First-principles data

- InNbO4 [C2/m], on the lattice of GaNbO4: vdW-DF-cx calculated band gap 3.6 eV
- Ni<sub>2</sub>PtAg<sub>3</sub>Bi<sub>6</sub> [R-3], ε<sub>biax</sub> = +0.5% in the (0001) plane: WC calculated band gap 0.0 eV